With r²SCAN, we obtain for Tl2PdCl3Br in Amm2 (uniaxial strain ∥ [001]: -0.8%) a lowest optical phonon frequency at Γ (imaginary shown as negative) of 32.69 cm-1, an average high-frequency dielectric constant of 3.815 and a long-wavelength refractive index n∞ averaged over polarisation directions of 1.953. With HSE, we obtain for CaCu2Sn2 in C2/m a lowest optical phonon frequency at Γ (imaginary shown as negative) of 97.18 cm-1. Calculations on Ga2Al2N3Sb in P3m1 (pressure: 5 GPa) with GGA-PBEsol yield a lowest optical phonon frequency at Γ (imaginary shown as negative) of 15.80 cm-1. With optPBE-vdW, we obtain for SrAu2Zn in R-3m a lowest optical phonon frequency at Γ (imaginary shown as negative) of 51.53 cm-1. Calculations on MgZn4O5 in I4/mmm with GGA-PBEsol yield a lowest optical phonon frequency at Γ (imaginary shown as negative) of 91.43 cm-1, an orientation-averaged phonon thermal conductivity at 300 K of 10.04 W/(m·K), a 300 K lattice thermal conductivity (LTC) transverse to the c axis of 10.59 W/(m·K) and an average κL at 300 K (isotopically pure) of 10.15 W/(m·K). With r²SCAN, we obtain for germanium disulphide (GeS2) in I-42d (uniaxial strain ∥ [110]: +2.4%) a lowest optical phonon frequency at Γ (imaginary shown as negative) of 97.97 cm-1. With HISS, we obtain for MgYSn2 in P4/mmm (applied [001]–[110] shear of +0.75%) a lowest optical phonon frequency at Γ (imaginary shown as negative) of 86.03 cm-1. Calculations on Cd3STe2 in Imm2 (-1% equibiaxial strain in (001)) with r²SCAN yield a lowest optical phonon frequency at Γ (imaginary shown as negative) of 35.13 cm-1. With GGA-PBEsol, we obtain for Ni3InSn2 in P6/mmm (-1.5% biaxial strain in the (0001) plane) a lowest optical phonon frequency at Γ (imaginary shown as negative) of 80.74 cm-1. Calculations on CaLaNiCu in Amm2 (-1.5% uniaxial strain along [001]) with PET-OMAD-S (machine-learned potential) (remark: doubtful: it relaxed to a cell whose proportions differ from the given one's by over 8%) yield a lowest optical phonon frequency at Γ (imaginary shown as negative) of 108.8 cm-1. Calculations on ZrAgCu in I4mm with SevenNet-l3i5 (machine-learned potential) yield a lowest optical phonon frequency at Γ (imaginary shown as negative) of 138.4 cm-1. Calculations on In2Ga2N3As in Pmm2 with r²SCAN yield a lowest optical phonon frequency at Γ (imaginary shown as negative) of 63.34 cm-1. Calculations on Pt2Mo-type VNi2 in Immm (uniaxial strain ∥ [001]: +3%) with GGA-PBEsol yield a lowest optical phonon frequency at Γ (imaginary shown as negative) of 197.2 cm-1. With GGA-PBEsol, we obtain for B8 aluminium arsenide (uniaxially strained by +2% along [0001], zero transverse strain) a lowest optical phonon frequency at Γ (imaginary shown as negative) of 144.0 cm-1. Calculations on LiAg3 in Pm-3m (same cell size and shape as PtAg3) with rev-vdW-DF2 yield a lowest optical phonon frequency at Γ (imaginary shown as negative) of 101.0 cm-1. Calculations on LaY4 in I4/m with PET-OMAD-S (machine-learned potential) yield a lowest optical phonon frequency at Γ (imaginary shown as negative) of 51.79 cm-1. With r²SCAN+D3(BJ), we obtain for MgCaO2 in R-3m (-0.8% equibiaxial strain in (0001)) a lowest optical phonon frequency at Γ (imaginary shown as negative) of 222.7 cm-1, an average high-frequency dielectric constant of 3.383, a long-wavelength refractive index n∞ averaged over polarisation directions of 1.839 and a Δn (ne − no) of 0.005. Calculations on KGaSnS4 in I-4 (+1.5% biaxial strain in the (001) plane, other dimensions held) with r²SCAN yield a lowest optical phonon frequency at Γ (imaginary shown as negative) of 72.71 cm-1, an average high-frequency dielectric constant of 4.362, a long-wavelength refractive index n∞ averaged over polarisation directions of 2.088 and a Δn (ne − no) of -0.055. Calculations on AgBGeO4 in I-4 with MACE-MPA-0+D3(BJ) (machine-learned potential) yield a lowest optical phonon frequency at Γ (imaginary shown as negative) of 85.00 cm-1. Calculations on hexagonal zinc telluride in P6_3mc (+3% equibiaxial strain in (11-20)) with GGA-PBEsol yield a lowest optical phonon frequency at Γ (imaginary shown as negative) of 42.48 cm-1. Calculations on Pd2Cu3In3 in P-62m (on the lattice of Pd2Au3In3) with GGA-PBEsol yield a lowest optical phonon frequency at Γ (imaginary shown as negative) of 52.44 cm-1. Calculations on TlCl2Br in Cm (at 4.5 GPa) with rVV10 yield a lowest optical phonon frequency at Γ (imaginary shown as negative) of 30.27 cm-1. Calculations on PbCd4Se5 in Imm2 with PET-MAD-S 1.6 (machine-learned potential) yield a lowest optical phonon frequency at Γ (imaginary shown as negative) of 16.63 cm-1. With rVV10, we obtain for HPbSeCl in C2/m (-1.5% equibiaxial strain in (001)) a lowest optical phonon frequency at Γ (imaginary shown as negative) of 28.82 cm-1.